DFT results

1. marcasite-type OsAs$_{2}$: GGA-PBE bulk modulus 163 GPa
2. Co$_{2}$RhTa in No. 123, +1.5% (100) biaxial strain, out-of-plane dimension fixed: GGA-PBEsol lowest optical phonon at the zone centre (negative if imaginary) 127.0 cm⁻¹
3. NbCrS$_{4}$ in No. 65, AFM, alternating (110) planes: revPBE density of states within about 0.4 eV of the Fermi level 0.388 states/eV per atom, largest spin moment on one atom 2.691 μB, energy relative to the ferromagnetic start -135.1 meV per Cr atom
4. Li$_{2}$HOI in No. 62, under +3.6% shear between [100] and [010]: PBE0@PBE calculated smallest direct gap 6.118 eV